rev-vdW-DF2 run on bare monoclinic HfO2(001), ordered monolayer of the alcohol C4H10O (R-OH → RO* + H*, R = butyl, H* on a surface anion), 2.53 molecules per nm², 2 per cell (remark: this kind of calculation missed its lab check; such tilts were far too large) finished: mean tilt of the tails from the surface normal = 50.5 degrees
rev-vdW-DF2 run on bare rutile TiO2(110), ordered monolayer of the thiol C8H18S (R-SH → RS* + H*, R = octyl, H* on a surface anion), 2-molecule cell, 5.23 molecules/nm² (remark: this kind of calculation missed its lab check; sensitive to the slab's thickness; such tilts were far too large; not every molecule is bonded to the surface; protons moved, so the layer isn't quite the equation's product) finished: mean tilt of the tails from the surface normal = 26.5 degrees
rev-vdW-DF2 run on pristine (111) facet of Cu, ordered monolayer of the carboxylic acid C7HF5O2 (R-COOH → RCOO* + ½ H2, R = pentafluorophenyl), 2-molecule cell, 3.64 molecules/nm² (remark: this kind of calculation missed its lab check; such tilts were far too large) finished: mean tilt of the tails from the surface normal = 18 degrees
rev-vdW-DF2 run on bare (0001)-oriented α-Al₂O₃ substrate, ordered monolayer of the alcohol C4H10O (R-OH → RO* + H*, R = butyl, H* on a surface anion), 2-molecule cell, 3.41 molecules/nm² (remark: this kind of calculation missed its lab check; such tilts were far too large; protons moved, so the layer isn't quite the equation's product; a surface atom has sunk, which raises the work function, and another form may be as low) finished: mean tilt of the tails from the surface normal = 70.5 degrees
rev-vdW-DF2 run on α-SiO₂(0001) (quartz) bearing 9.7 geminal Si-OH groups per nm², ordered monolayer of the aminosilane C8H21NSi (O-H* + R-SiMe2(NMe2) → O-SiMe2R* + HNMe2, R = butyl), 2-molecule cell, 1.95 molecules/nm² (remark: this kind of calculation missed its lab check; such tilts were far too large) finished: mean tilt of the tails from the surface normal = 62 degrees